Calculated properties

With DFT (PBEsol), we obtain for wurtzite AlN with 4.17% Mg and 4.17% Ti on the cation sublattice (zero stress, one Al44Mg2Ti2N48 SQS supercell, coherent switching path through the planar layered-hexagonal structure) (remark: not checked against measurements) a polarization switching barrier of 156.5 meV per formula unit, a relative energy of the reversed state (initial state = 0, dopants not redistributed) of 1.7 meV per formula unit and a P_sp (half the switching charge along c) of 131.2 μC/cm2.
With transition-state theory on r2SCAN+rVV10, we obtain for the reaction [C2H3O2]* + Mo(NMe2)4 → NMe2* + [C2H3O2]Mo(NMe2)3* (Mo(NMe2)4 = tetrakis(dimethylamido)molybdenum) at a full inhibitor layer of acetic acid (bound by AcOH → C2H3O2* + ½ H2; 7.4 per nm²) on bare (110) face of tungsten (1.48 nm² slab cell, gas phase at 10 Pa) (remark: not checked against measurements; from a constrained structure, not a true saddle; with estimated vibrations) a log10 of the attempt frequency for reaction from the adsorbed state in s⁻¹ at 250 °C of 8.6 and a log10 of the first-order rate constant for reaction of the adsorbed species, in s⁻¹, at 250 °C of -71.8.
Calculations on Si-Ge bond breaking by F⁻(aq) in SiGe modeled as a SiH2F-GeH3 cluster (with 3 extra explicit water molecules and 1 M etchant, via an associative route) with ωB97M-V/SMD//B3LYP-D4 (remark: this method missed its lab check; ωB97M-V's barriers for Ge and SiGe are far above those from measured etch rates) yield an effective activation Gibbs energy at 25 °C (maximum rise above the lowest preceding minimum, reactants included) of 47.3 kJ/mol, a lg(k/s⁻¹) per bond from Eyring theory at 25 °C and c(etchant) = 1 mol/L of 4.5 and a base-10 logarithm of the second-order rate constant per bond in L/(mol·s) from the Eyring equation at 25 °C and infinite dilution of 4.8.
Calculations on MgCu2-type Al2Lu with LAK (remark: not checked against measurements) yield a Sharvin conductance per unit area through the (001) plane of 0.522 ×10¹⁵ S/m², a Sharvin conductance per unit area through the (110) plane of 0.536 ×10¹⁵ S/m², a Sharvin conductance per unit area through the (111) plane of 0.541 ×10¹⁵ S/m² and a ⟨G/A⟩ in the ballistic limit, averaged over all plane normals of 0.535 ×10¹⁵ S/m².
Calculations on an In atom (neighbours O at 2.13, 2.14, 2.17 and 2.33 Å; H at 1.74 Å; nearest metal Zn at 2.87 Å; 1.74 Å from the defect) at interstitial H (charge -1; as H on metal; nearest metals In at 1.7 Å, In at 3.0 Å, Ga at 3.2 Å, In at 3.3 Å and Zn at 3.6 Å) in low-density a-InGaZnO4 (ρ = 4.75 g/cm³) with LAK on r2SCAN geometries (remark: such values missed their lab check, which had only other elements; a learned potential made the glass; usually not the lowest form at this charge) yield a ¹¹⁵In quadrupolar coupling constant C_Q of -344 MHz and an electric-field-gradient (EFG) asymmetry η of 0.45.
Calculations on the gas-phase dissociative electron attachment e⁻ + SiF2(SMe) → SiF2 + SMe⁻ with r2SCAN-D4//ωB97X-D3(BJ) (remark: not checked against measurements) yield a minimum energy thermochemically required for the reaction at 0 K of 0.21 eV.
Calculations on an In atom (bonded to 6 O; to 5 O without the defect; 2.65 Å from the defect) at interstitial H (charge +1; as a hydroxyl; nearest metals In at 2.5 Å, In at 2.6 Å, In at 2.7 Å, In at 2.9 Å and In at 3.0 Å) in amorphous In-Zn-O with In:Zn = 5:1 with DFT (r2SCAN) (remark: such values missed their lab check, which had only other elements; a learned potential made the glass) yield a ¹¹⁵In quadrupolar coupling constant C_Q of 173 MHz and an electric-field-gradient (EFG) asymmetry η of 0.69.
With DFT (r2SCAN), we obtain for an O atom (bonded to 1 In and 3 Zn; 3.21 Å from the defect) at an O vacancy (charge 0; the missing O was bonded to 4 Zn; nearest metals Zn at 1.4 Å, Zn at 1.7 Å, Zn at 2.1 Å, Zn at 2.5 Å and Zn at 3.6 Å) in amorphous In-Zn-O with In:Zn = 1:5 (remark: such values missed their lab check; a learned potential made the glass) a C_Q(¹⁷O) of 2.20 MHz and an electric-field-gradient (EFG) asymmetry η of 0.83.
Calculations on (1-ethyl-1,4-cyclohexadiene)(ethylbenzene)ruthenium adsorbed on a full inhibitor layer of ethanol (bound by EtOH → C2H5O* + ½ H2; 5.7 per nm²), less one molecule per cell, on bare (0001) face of ruthenium (A = 1.57 nm² per cell) with r2SCAN+rVV10 (remark: the inhibitors move aside, over an unknown barrier) yield a d_min(H_molecule–H_inhibitor) of 2.09 Å, a z(Ru, precursor) − z(top heavy atom, undisturbed layer) of 3.4 Å and a q_Bader of the adsorbed molecule of 0.00 e.
With hybrid DFT (HSE06), we obtain for the Pd interstitial in polar orthorhombic HfO2 (Pca2_1) (remark: a lower state may be missing; this method missed its lab check on levels) a 0–0 transition energy for electron capture starting from charge state +1 of 3.14 eV, a reorganization energy for electron capture by the q = +1 defect of 1.41 eV, a mean phonon energy ħω for electron capture at q = +1 of 60 meV, a classical barrier for nonradiative electron capture in the +1 charge state of 0.53 eV, a luminescence band maximum for radiative capture of an electron by the defect with charge +1 of 1.73 eV and a free-to-bound emission linewidth at 300 K (electron capture in charge state +1) of 0.76 eV.
Calculations on Se on S's site in free-standing monolayer 1T-SnS2 with hybrid DFT (HSE06) (remark: such sites, shapes and spins missed their lab check) yield a net spin polarization N_↑ − N_↓ in the +2 charge state of 0.0 μ_B, a nearest-neighbour Se–S distance in charge state +2 of 2.26 Å, a Bader charge of the Se atom in charge state +2 of -0.22 e, a net spin polarization N_↑ − N_↓ in the +1 charge state of 1 μ_B, a nearest-neighbour Se–Sn distance in charge state +1 of 2.70 Å and a Bader charge of the Se atom in charge state +1 of -0.48 e.
With optB88-vdW//rev-vdW-DF2, we obtain for N2 adsorbed on Mo(321) (remark: the same calculation in rev-vdW-DF2 missed its lab check on binding energies) a Gibbs free energy change on adsorption (harmonic) at 200 °C and 10 Pa of -0.59 eV, a Gibbs free energy change on adsorption (harmonic) at 300 °C and 10 Pa of -0.34 eV and a Gibbs free energy change on adsorption (harmonic) at 400 °C and 10 Pa of -0.08 eV.
With LAK on r2SCAN geometries, we obtain for a Ga atom (neighbours O at 1.86, 1.91, 1.92, 1.92 and 2.09 Å; nearest metal Ga at 2.85 Å; 3.89 Å from the defect) at an O vacancy (charge +1; the missing O was bonded to 3 Ga; nearest metals Ga at 1.6 Å, Ga at 2.8 Å, Ga at 2.9 Å, Ga at 3.2 Å and Ga at 3.3 Å) in amorphous Ga2O3 (remark: not checked against measurements; a learned potential made the glass; the isotropic part lacks core polarization; this form is never the stable one in HSE06) an isotropic ⁶⁹Ga hyperfine interaction A_iso of 26.8 MHz, a gallium-69 principal hyperfine value of least magnitude of 26.0 MHz, an intermediate-magnitude principal value of the ⁶⁹Ga hyperfine tensor of 26.5 MHz and a principal value of A(⁶⁹Ga) with the largest magnitude of 27.9 MHz.
Calculations on F on the O site in hexagonal La2O3 (P-3m1) (charge 0, spin 1/2, on the O site with 6 La at a mean 2.73 Å, about C3v symmetry, nucleus: O with 4 La at 2.32 to 2.38 Å, 2.37 Å from the atom with the most spin, mean of 3 alike) with PBEsol on HSE06 geometries (remark: this charge is never the stable one; the defect's images may have set the spin's place) yield a ¹⁷O isotropic hyperfine coupling constant of 0.42 MHz, an axial component of the ¹⁷O hyperfine tensor, (A∥ − A_iso)/2 of -2.29 MHz, a ¹⁷O C_Q of 0.82 MHz and a spin-up minus spin-down electron count in the atom's Voronoi cell of 0.051 electrons.
With r2SCAN-D4//PBE0-D3(BJ), we obtain for the gas-phase reaction TiF4 + SiH4 → TiHF3 + SiH3F (remark: not checked against measurements) an enthalpy of activation, ΔH‡, at T = 298 K for a single step, with separated reactants as the zero of enthalpy of 101.6 kJ/mol.
Calculations on Au on the Si site in 4H-SiC (P6_3mc) (hexagonal Si site, spin moment 1 μB in charge state -2 and 0 μB in charge state -3) with HSE06 + one-dimensional multiphonon theory (remark: such values missed their lab check badly, and real capture can be far faster) yield a σ_n(T = 300 K) for direct multiphonon capture of an electron at a defect of charge -2 of 2.4e-19 cm², a σ_n(T = 150 K) for direct multiphonon capture of an electron at a defect of charge -2 of 2e-20 cm², a σ_n(T = 450 K) for direct multiphonon capture of an electron at a defect of charge -2 of 8e-19 cm², an electron capture coefficient C_n at 300 K by direct multiphonon capture, initial charge state -2 of 4.7e-12 cm³/s and a thermal activation energy of σ_n near 300 K, electron capture at q = -2 of 0.08 eV.
With HSE06 on r2SCAN geometries, we obtain for a Zn atom (bonded to 4 O; 3.43 Å from the defect) at interstitial H (charge -1; as H on metal; nearest metals In at 1.9 Å, Ga at 2.0 Å, Ga at 2.1 Å, Ga at 2.8 Å and Zn at 3.4 Å) in amorphous In-Ga-Zn-O (In:Ga:Zn = 4:2:3) (remark: such values missed their lab check; a learned potential made the glass; usually not the lowest form at this charge) a C_Q(⁶⁷Zn) of -20.8 MHz.
Calculations on Co(CH2CHCH2)(CO)2 adsorbed on the Al/Co-terminated CoAl(110) surface with RPBE//rev-vdW-DF2 (remark: the same calculation in rev-vdW-DF2 missed its lab check) yield a formation energy referenced to solid Co and gas-phase CH4, H2O and H2 of 6.28 eV.
With r2SCAN+rVV10, we obtain for a shorted capacitor of wurtzite AlN (0001) between Al(111) electrodes (8 cation planes thick, fcc Al strained to fit the film, abrupt single-domain model, polarized from bottom to top, with one N moved from the film's outermost layer into the electrode at the top interface, one per 58 Å², neutral cell, planes counted from the interface that the polarization points away from) (remark: not checked against measurements; an electrode reconstructed) a DOS at the Fermi level in cation layer 7 of 0.0068 per eV per cation and a DOS at the Fermi level in cation layer 8 of 0.043 per eV per cation.
With transition-state theory with Eckart tunneling on ωB97M-V//ωB97X-D3(BJ), we obtain for the gas-phase conversion of Ir(acac) to IrH(CH3O)(acac) by oxidative addition of CH3OH (acac: acetylacetonate) (remark: this method missed its lab check on rates; in ωB97M-V at 300 °C it's limited by collisions, so only an upper bound; overstated, as the saddle lies below the reactants; may be far slower at low pressure) a log10 of the ratio of reaction rate to collision rate at 100 °C in the high-pressure limit of 0.0, a log10 of the ratio of reaction rate to collision rate at 200 °C in the high-pressure limit of 0.0, a log10 of the ratio of reaction rate to collision rate at 300 °C in the high-pressure limit of -0.1 and a log10 of the ratio of reaction rate to collision rate at 400 °C in the high-pressure limit of -0.4.
Calculations on an In atom (bonded to 5 O; 2.62 Å from the defect) at an O vacancy (charge +2; the missing O was bonded to 2 In, 1 Ga and 1 Zn; nearest metals In at 1.9 Å, Zn at 2.0 Å, Ga at 2.4 Å, In at 2.6 Å and Zn at 3.2 Å) in amorphous In-Ga-Zn-O (In:Ga:Zn = 1:1:4) with DFT (r2SCAN) (remark: not checked against measurements; a learned potential made the glass; without the cell's charged background, about 0.2 eV higher per unit of positive charge; with the core hole its sign may differ) yield an In 1s BE shift (initial state only) vs. mean In BE of the defect-free film of -0.07 eV and an initial-state chemical shift of the In 1s XPS binding energy from the same atom's defect-free value of -0.14 eV.
With r2SCAN+rVV10, we obtain for a surface Al atom (bonded to 9 Al, and to Hf of the adsorbate; level with the adsorbate-free surface's top heavy atom; one of 2 alike) beside intact adsorbed HfCl4 on adsorbate-free Al (111) facet (adsorbed at a surface density of 0.91 × 10¹⁴ per cm²) an Al-Al bond length (min) of 2.79 Å, an Al-Al bond length (max) of 2.90 Å and a substrate–adsorbate bond distance d(Al–Hf) of 2.91 Å.
With hybrid DFT (HSE06), we obtain for Ni on the Ga site in wurtzite GaN (charge -1, spin 1, about C1 symmetry, nucleus: N with 3 Ga at 1.90 to 1.92 Å and 1 Ni at 2.01 Å, 2.01 Å from the atom with the most spin, the lower in isotropic coupling's size of 2 such) an a_iso(¹⁴N) of 6.06 MHz, a dipolar hyperfine coupling T of ¹⁴N (A∥ = A_iso + 2T) of 1.47 MHz, a ¹⁴N nuclear quadrupole coupling constant of -1.00 MHz, an EFG asymmetry (V_xx − V_yy)/V_zz of 0.17, a spin-up minus spin-down electron count in the atom's Voronoi cell of 0.056 electrons and a net s-electron spin within the atom's projector augmented-wave sphere of 0.004 electrons.
Calculations on ZrCuSiAs (P4/nmm) (after r2SCAN structural relaxation) with LAK + Boltzmann transport with a constant relaxation time (remark: the same calculation in r2SCAN missed its lab check on Hall coefficients for a constant mean free path; a component's sign depends on the scattering that is assumed; so anisotropic that a polycrystal's value can lie far from the mean) yield a normal Hall coefficient at 295 K (low field along a, negative for n-type conduction) of -5.78 ×10⁻¹⁰ m³/C, an ordinary Hall coefficient R_0 in the low-field limit (T = 295 K, H ∥ c, negative for electrons) of 3.99 ×10⁻¹⁰ m³/C and an ordinary Hall coefficient R_0 in the weak-field limit at 295 K, averaged over directions (negative for electron-like carriers) of -2.52 ×10⁻¹⁰ m³/C.
With ωB97M-V//ωB97X-D3(BJ), we obtain for gaseous Hf(OMe)3(SMe) (name: (methanethiolato)trimethoxohafnium) (remark: the ion is at best metastable) a Hf 5d character of the excess-electron orbital in the relaxed anion of 48 %, a Hf 6s character of the excess-electron orbital in the relaxed anion of 32 %, a S 3p character of the excess-electron orbital in the relaxed anion of 5 %, a weight of the relaxed anion's excess-electron orbital outside the span of the occupied free-atom shells of 9 % and an RMS radius of the excess-electron orbital in the relaxed anion of 2.1 Å.
Calculations on the gas-phase reaction BiBr → Bi + Br with a collision-limit estimate on r2SCAN-D4//PBE0-D3(BJ) (remark: not checked against measurements; spin-orbit coupling is treated only roughly) yield a log10 of an upper bound on the high-pressure rate constant in s⁻¹ at 200 °C of -13.9, a log10 of an upper bound on the high-pressure rate constant in s⁻¹ at 300 °C of -8.9 and a log10 of an upper bound on the high-pressure rate constant in s⁻¹ at 400 °C of -5.4.
Calculations on a 4-atom Rh cluster on monolayer MoTe2 (unreacted with the surface) with r2SCAN+rVV10 (remark: this method missed its lab check; the flat form isn't level) yield an energy of the heaped or upright form less the flat-lying form of -0.02 eV.
With RPBE, we obtain for Ni on Ti's site in TiSi2 (Fddd) (with a the shortest axis and c the longest) (remark: not checked against measurements) a relative formation energy of Ni (most stable site = 0) under extreme Ti-rich conditions, at which a native defect forms at no energy cost of 1.72 eV, a relative formation energy of Ni (most stable site = 0) under extreme Si-rich conditions, at which a native defect forms at no energy cost of 0.00 eV and a relative formation energy of Ni (most stable site = 0) at chemical potentials midway between the two limits of 0.00 eV.
With HSE06-D3(BJ)//r2SCAN+rVV10, we obtain for the etch step *Zr + *OH + HCl(g) → *Zr-Cl + H2O(g) (HCl turning OH into H2O; once the site has reacted with 1 HCl) on unmodified (-111) face of monoclinic-phase ZrO2 (surface area of 1.33 nm² per cell) (remark: not checked against measurements; other bonds change too) an effective barrier including desorption, defined as the largest rise from any state to a later state of 0.62 eV.
With PBE0-D3(BJ)//ωB97X-D3(BJ), we obtain for the gas-phase dissociative ionization e⁻ + aniline → Ph + NH2⁺ + 2 e⁻ a minimum energy thermochemically required for the reaction at 0 K of 15.49 eV.
With B2GP-PLYP-D3(BJ)//ωB97X-D3(BJ), we obtain for the Cl-loss channel forming NbF4⁻ in DEA to gaseous NbF4Cl (remark: not checked against measurements) a minimum energy thermochemically required for the reaction at 0 K of 2.05 eV.
With ωB97X-D3(BJ), we obtain for gaseous IrO(acac)(CO)2 (acac: acetylacetonate) a net dipole moment of 5.47 D.